According to DFT-PBE, beta-Sn [I41/amd] (+1% biaxial strain in the (001) plane) has a density of states within about 0.2 eV of the Fermi level of 0.474 states/eV per atom and a mean Fermi velocity of 12.81 10⁵ m/s.
According to DFT (LDA), LaZn5 [P6/mmm] has a density of states within about 0.2 eV of the Fermi level of 0.389 states/eV per atom.
At the WC level, TiTaCu$_2$ [#225] (in the TiTaMo$_2$ lattice) shows a density of states within about 0.2 eV of the Fermi level of 1.257 states/eV per atom and a mean Fermi velocity of 1.895 10⁵ m/s.
At the DFT (r2SCAN) level, PtTe [#194] (remark: doubtful) shows a density of states within about 0.2 eV of the Fermi level of 0.566 states/eV per atom and a mean Fermi velocity of 6.000 10⁵ m/s.
At the DFT-PBE level, AlB2-type ScB$_2$ (pressurized to 1.5 GPa) shows a density of states within about 0.2 eV of the Fermi level of 0.307 states/eV per atom and a mean Fermi velocity of 5.990 10⁵ m/s.
At the DFT-PBEsol level, hexagonal WC [P-6m2] shows a density of states within about 0.2 eV of the Fermi level of 0.146 states/eV per atom, a Drude plasma energy (mean over directions) of 3.322 eV, a Drude plasma energy (in the basal plane) of 3.363 eV, a Drude plasma energy (along c) of 3.237 eV, a resistivity times mean free path, ρλ (mean over directions) of 24.69 10⁻¹⁶ Ω m² and a resistivity times mean free path, ρλ (in the basal plane) of 23.37 10⁻¹⁶ Ω m².
According to DFT-PBEsol, C15 TaV$_2$ [#227] (biaxially strained by +2% in the (001) plane) has a density of states within about 0.2 eV of the Fermi level of 1.243 states/eV per atom, a Drude plasma energy (mean over directions) of 3.368 eV, a Drude plasma energy (in the basal plane) of 3.254 eV, a Drude plasma energy (along c) of 3.584 eV, a resistivity times mean free path, ρλ (mean over directions) of 9.562 10⁻¹⁶ Ω m² and a resistivity times mean free path, ρλ (in the basal plane) of 10.36 10⁻¹⁶ Ω m².
At the WC level, rock-salt TiN (pressurized to 7.5 GPa) shows a density of states within about 0.2 eV of the Fermi level of 0.393 states/eV per atom and a mean Fermi velocity of 7.455 10⁵ m/s.
According to DFT (LDA), Lu$_3$PbC [#221] has a density of states within about 0.2 eV of the Fermi level of 0.393 states/eV per atom.
According to DFT (r2SCAN), VMoN [#109] has a density of states within about 0.2 eV of the Fermi level of 0.439 states/eV per atom, a Drude plasma energy (mean over directions) of 3.300 eV, a Drude plasma energy (in the basal plane) of 3.294 eV, a Drude plasma energy (along c) of 3.314 eV, a resistivity times mean free path, ρλ (mean over directions) of 16.43 10⁻¹⁶ Ω m² and a resistivity times mean free path, ρλ (in the basal plane) of 17.26 10⁻¹⁶ Ω m².
According to DFT-PBE, rock-salt HfN [#225] (pressurized to 6 GPa) has a density of states within about 0.2 eV of the Fermi level of 0.298 states/eV per atom and a mean Fermi velocity of 11.13 10⁵ m/s.
According to DFT-PBEsol, IrO$_2$ [#136] has a density of states within about 0.2 eV of the Fermi level of 0.468 states/eV per atom, a Drude plasma energy (mean over directions) of 3.961 eV, a Drude plasma energy (in the basal plane) of 4.276 eV, a Drude plasma energy (along c) of 3.241 eV, a resistivity times mean free path, ρλ (mean over directions) of 11.81 10⁻¹⁶ Ω m² and a resistivity times mean free path, ρλ (in the basal plane) of 10.55 10⁻¹⁶ Ω m².